DFT results

* amorphous Sc2O3, one triplet O2 molecule, at one cell's lowest site, centred 1.01 Å from the nearest atom of the undisturbed glass, closest contact O to Sc 2.21 Å: r²SCAN on r²SCAN+rVV10 geometries (remark: not checked against measurements; a learned potential made the glass; bonds of the glass change; the search can miss sites where the gas takes an electron or reacts; the gas is partly an ion, which semilocal DFT favours; some of the gas's spin passes to the glass) energy of solution from the gas phase (negative if energetically favourable) 1.67 eV
* interstitial O at the coincidence interface of tetragonal MoSi2(110) with β-Si3N4(0001), one solute per 0.53 nm² of interface, lattice-matched at 3:1 surface cells with a 29.9° twist, mismatch strain of 3.1% and 2.8% taken up by Si<sub>3</sub>N<sub>4</sub>: DFT (r2SCAN) (remark: not checked against measurements; an idealized interface, with no sites tried inside the Si3N4; the fracture surfaces are metastable; holds only for this coverage, as the guest rebuilds the face; includes a transfer of charge that parted faces wouldn't have) free-surface segregation energy (interstitial, bulk MoSi<sub>2</sub> reference, solute on the Si<sub>3</sub>N<sub>4</sub> fracture face, negative = binding) -2.31 eV